First-principles data

According to r2SCAN+rVV10, acetic acid adsorbed on W(110), with half a layer of O in threefold hollows (2×1) (coverage 0.88 per nm², intact) has a minimum O-W distance between adsorbate O and surface W of 2.19 Å, a H-bond distance (shortest), adsorbate O-H donor, H···O acceptor of 1.55 Å, a maximum adsorption-induced C–O bond length change of -0.068 Å, a maximum adsorption-induced O–H bond length change of 0.058 Å and a maximum change in C–C bond length upon adsorption of -0.019 Å.